Computed values

| Compound | Space group | Case | Functional | Remark | Result |
|---|---|---|---|---|---|
| TaSnSe4 | P2/m, no. 10 | - | PBE+D3(BJ) | - | volume 24 Å^3/atom |
| PtGeSe (100) | Pca21, no. 29 | 12.0 Å film | PBEsol | - | average nearest-neighbour interatomic distance 2.422 Å; film thickness t from the outermost nuclear positions 10.64 Å; closest atom–atom distance 2.312 Å |
| monoclinic CoGe | C2/m | (010) surface, 9.3 Å film | r2SCAN | - | specific surface energy 1.7 J m⁻² |
| ordered Ga0.2Al0.8P (11-20) | R3m, no. 160 | 7.7 Å film | PET-OMAD-S (machine-learned potential) | - | specific surface energy 1.0 J m⁻² |
| NbWS3Se | Cm, no. 8 | isolated sheet, 1 layer | PBE+D3(BJ) | - | average nearest-neighbour interatomic distance 2.441 Å; geometric thickness (center to center of the outermost atoms) 3.282 Å; unit cell dimension a 3.280 Å; cell parameter along the b axis 5.685 Å |
| ZrTa3C4 | Pm-3m | - | MACE-MPA-0 (machine-learned potential) | - | E_form -0.7 eV/atom |
| ZrSn3Se3S5 | P1, no. 1 | - | LDA | - | calculated electronic band gap 0.3 eV |
| Pt3TeS3Se2 | Cm, no. 8 | neutral Se vacancy (site 2 of 2), 27-atom cell, from the pure elements | PET-OMat-S (machine-learned potential) | doubtful: it includes the strain energy of another functional's geometry | ΔE_f 1.3 eV |
| EuRu4P12 | Im-3, no. 204 | neutral Ru antisite on the P site, 34-atom cell | LDA | doubtful | density of states within about 0.4 eV of the Fermi energy 0.480 states/eV per atom; spin polarization P close to the Fermi level 46.69 % |
| Ga5NP3As | Imm2 | - | r2SCAN | - | unit cell dimension a 3.766 Å; cell parameter along the b axis 3.766 Å; cell length c 26.27 Å; mass density 4.728 g/cm³; average nearest-neighbour interatomic distance 2.271 Å; closest atom–atom distance 2.104 Å |
| Sr2HfRuO6 | I4/m, no. 87 | - | r2SCAN | doubtful: the average over energy may be far from the value at the Fermi level itself, and can even change the other way | density of states within about 0.4 eV of the Fermi energy 0.237 states/eV per atom; spin polarization P close to the Fermi level -99.17 % |
| YSi2TaO8 | I-4, no. 82 | neutral Si vacancy (site 1 of 2), 24-atom cell, from the pure elements | WC | doubtful: it includes the strain energy of another functional's geometry | ΔE_f 13.7 eV |
| Lu3GaO6 | R-3, no. 148 | neutral O vacancy (site 1 of 2), 40-atom cell, from the pure elements | r2SCAN+rVV10 | - | ΔE_f 6.4 eV |
| Co2GeSi | P21 | (100) surface, 4.5 Å film | PBEsol | - | average nearest-neighbour interatomic distance 2.322 Å; film thickness t from the outermost nuclear positions 3.092 Å; closest atom–atom distance 2.276 Å |
| ZrTi2N3 | C2/m, no. 12 | Hf dopant on a Ti site, 1 in 10 | PBE | - | density of states within about 0.4 eV of the Fermi energy 0.424 states/eV per atom |
| TiAl3 | C2/m, no. 12 | neutral Al vacancy (next to 12 Al), 24-atom cell | r2SCAN | - | density of states within about 0.4 eV of the Fermi energy 0.586 states/eV per atom |
| K4HgP2 | R-3m, no. 166 | Rb dopant on a K site (10-fold site), 1 in 16 | LDA | - | substitution energy E_sub 0.1 eV |
| Be3CS | P3m1 | Cl substituting for S, under -1.2% of biaxial strain in the (0001) plane (on the ordered crystal's own axes), 25% Cl | PBE+D3(BJ) | - | calculated largest energy gap near the Fermi level 0.516 eV; calculated gap between the highest occupied and lowest unoccupied levels 0.000 eV |
| ordered GaSe0.5S0.5 | R3m, no. 160 | isolated sheet, 1 layer | r2SCAN+D3(BJ) | doubtful | EA 3.6 eV |
| InAlO3 (010) | Cc, no. 9 | 6.1 Å film | HSE06@PBE | - | EA 4.1 eV |
| Ni2GeSi | Pmm2 | - | r2SCAN | - | density of states within about 0.4 eV of the Fermi energy 0.283 states/eV per atom |
| VSnSe4 | P2/m, no. 10 | isolated sheet, 2 layers | LDA | - | vacuum work function 5.6 eV |
| AsPTe3 | - | neutral Te antisite on the P site in a sheet, 30-atom cell, from the pure elements | revPBE+D3(BJ) | doubtful: it includes the strain energy of another functional's geometry | ΔE_f 0.4 eV |
| ordered Mg0.25Zn0.75S0.5Se0.5 (11-20) | P3m1, no. 156 | 4.0 Å film | PBE | - | specific surface energy 0.3 J m⁻² |